formula & symmetry & system & theory & remark & result \\
\hline
4H-SiC & P6$_{3}$mc, hexagonal & complex formed by Si on the C site and vanadium substituting for Si, 4H polytype, charge +2, spin 1/2, on the hexagonal site of C and the hexagonal site of Si, about Cs symmetry, nucleus: C with 4 Si at 1.89 to 1.95 Å and 1 V at 2.14 Å, 2.14 Å from the atom with the most spin, mean of 2 alike & PBEsol on HSE06 geometries & - & isotropic ¹³C hyperfine coupling constant -3.93 MHz; ¹³C anisotropic hyperfine parameter b (A∥ = a + 2b) 3.40 MHz; ∫(ρ↑ − ρ↓) dV over the atom's Voronoi cell 0.040 electrons \\
cubic diamond (C) & - & Ni substitutional, charge -1, spin 3/2, about Td symmetry, nucleus: C with 4 C at 1.52 to 1.54 Å, 5.05 Å from the atom with the most spin, mean of 12 alike & r²SCAN on HSE06 geometries & in a test radical the isotropic part was over 25% off the all-electron value & isotropic ¹³C hyperfine coupling constant 1.36 MHz; ¹³C anisotropic hyperfine parameter b (A∥ = a + 2b) 0.33 MHz \\
monoclinic HfO2 & P21/c & C on O's site next to W on Hf's site, charge -2, spin 1, on the O site with 4 Hf at a mean 2.20 Å, about C1 symmetry, nucleus: C with 1 W at 2.04 Å and 3 Hf at 2.10 to 2.17 Å, part of the defect, 2.04 Å from the atom with the most spin & PBEsol on HSE06 geometries & - & isotropic ¹³C hyperfine coupling constant -8.59 MHz; ¹³C anisotropic hyperfine parameter b (A∥ = a + 2b) -1.76 MHz; ∫(ρ↑ − ρ↓) dV over the atom's Voronoi cell 0.111 electrons \\
c-BN & - & complex formed by C substituting for B and Si substituting for B, charge +1, spin 1/2, about Cs symmetry, nucleus: C with 3 N at 1.45 Å, part of the defect and with the most spin & DD-PBE0 on HSE06 geometries & this charge is never the stable one & isotropic ¹³C hyperfine coupling constant 181 MHz; ¹³C anisotropic hyperfine parameter b (A∥ = a + 2b) 79.4 MHz; ∫(ρ↑ − ρ↓) dV over the atom's Voronoi cell 0.610 electrons \\